First-principles data

According to transition-state theory on rev-vdW-DF2//r2SCAN+rVV10, H2O adsorbed on a full inhibitor layer of butylphosphonic acid (bound by BuPO3H2 → PC4H10O3* + ½ H2; 5.7 per nm²) on Ru (0001), bare (1.57 nm² cell, gas at 10 Pa) (remark: r2SCAN+rVV10 missed its lab check on layers' densities and losses; includes a rearrangement of the surface) has a common logarithm of the fraction of sites occupied by the intact molecule at equilibrium at 250 °C, disregarding reactions of -7.8.

At the transition-state theory on r2SCAN+rVV10 level, Mo(CO)6 adsorbed on Cu (111), bare (0.88 nm² cell, gas at 10 Pa) shows a common logarithm of the fraction of sites occupied by the intact molecule at equilibrium at 250 °C, disregarding reactions of -7.1.

At the transition-state theory on r2SCAN+rVV10 level, H2 adsorbed on Co (0001), bare (0.84 nm² cell, gas at 10 Pa) shows a common logarithm of the fraction of sites occupied by the intact molecule at equilibrium at 250 °C, disregarding reactions of -6.2.

At the transition-state theory on rev-vdW-DF2//r2SCAN+rVV10 level, tricarbonyl(2,3-dimethylbutadiene)ruthenium adsorbed on hydroxylated monoclinic ZrO2 (-111) surface with a bridging OH density of 4.5 nm⁻² (1.33 nm² cell, gas at 10 Pa) (remark: not checked against measurements) shows a common logarithm of the fraction of sites occupied by the intact molecule at equilibrium at 250 °C, disregarding reactions of -7.8.

At the transition-state theory on ωB97M-V//r2SCAN+rVV10 level, H2 adsorbed on a full inhibitor layer of (dimethylamino)trimethylsilane (bound by SiMe3(NMe2) + H* → SiC3H9* + C2H7N; 3.9 per nm²) on amorphous Ta2O5 film surface with an areal OH density of 4.7/nm² (1.27 nm² cell, gas at 10 Pa) (remark: r2SCAN+rVV10 missed its lab check on layers' densities and losses; one patch of a glass that a learned potential made; the slab has a lower form) shows a common logarithm of the fraction of sites occupied by the intact molecule at equilibrium at 250 °C, disregarding reactions of -7.0.

According to transition-state theory on optB88-vdW//r2SCAN+rVV10, Mo(CO)6 adsorbed on a full inhibitor layer of butanoic acid (bound by nPrCOOH → C4H7O* + O* + ½ H2; 3.9 per nm²), less one molecule per cell, on Mo (110), bare (1.54 nm² cell, gas at 10 Pa) (remark: not checked against measurements; it binds more strongly between the inhibitors; rates may be too high at low temperature; with estimated vibrations) has a common logarithm of the fraction of sites occupied by the intact molecule at equilibrium at 250 °C, disregarding reactions of -8.4.

At the transition-state theory on optB88-vdW//r2SCAN+rVV10 level, bis(dimethylamino)dimethylsilane adsorbed on O-terminated TiN(111) with 1 ML O on the sites of the next N layer and H on 1/3 of the O atoms (0.93 nm² cell, gas at 10 Pa) (remark: not checked against measurements) shows a common logarithm of the fraction of sites occupied by the intact molecule at equilibrium at 250 °C, disregarding reactions of -2.4.

According to transition-state theory on rev-vdW-DF2//r2SCAN+rVV10, HfI4 adsorbed on amorphous TiO2 film surface with an areal OH density of 4.1/nm² (1.46 nm² cell, gas at 10 Pa) (remark: not checked against measurements; one patch of a glass that a learned potential made) has a common logarithm of the fraction of sites occupied by the intact molecule at equilibrium at 250 °C, disregarding reactions of 0.0.

At the transition-state theory on r2SCAN+rVV10 level, tricarbonyl(trimethylenemethane)ruthenium adsorbed on a full inhibitor layer of acetylacetone (enol) (bound by Hacac + OH* → C5H7O2* + H2O; 3.3 per nm²), less one molecule per cell, on amorphous HfO2 film surface with an areal OH density of 6.7/nm² (1.19 nm² cell, gas at 10 Pa) (remark: not checked against measurements; one patch of a glass that a learned potential made; with estimated vibrations) shows a common logarithm of the fraction of sites occupied by the intact molecule at equilibrium at 250 °C, disregarding reactions of -9.5.

According to transition-state theory on rev-vdW-DF2//r2SCAN+rVV10, tricarbonyl(trimethylenemethane)ruthenium adsorbed on a full inhibitor layer of butylphosphonic acid (bound by BuPO3H2 + OH* → PC4H10O3* + H2O; 3.4 per nm²) on amorphous SiO2 film surface with an areal OH density of 4.1/nm² (1.45 nm² cell, gas at 10 Pa) (remark: not checked against measurements; one patch of a glass that a learned potential made; the slab has a lower form; with estimated vibrations) has a common logarithm of the fraction of sites occupied by the intact molecule at equilibrium at 250 °C, disregarding reactions of -9.2.

At the transition-state theory on r2SCAN+rVV10 level, MoOCl4 adsorbed on bare Pt(111) (1.07 nm² cell, gas at 10 Pa) (remark: its electronic state is in doubt) shows a common logarithm of the fraction of sites occupied by the intact molecule at equilibrium at 250 °C, disregarding reactions of 0.0.

According to transition-state theory on r2SCAN+rVV10, trimethoxy(phenyl)silane adsorbed on bare W(110) (1.13 nm² cell, gas at 10 Pa) (remark: crowded by its periodic images) has a common logarithm of the fraction of sites occupied by the intact molecule at equilibrium at 250 °C, disregarding reactions of 0.0.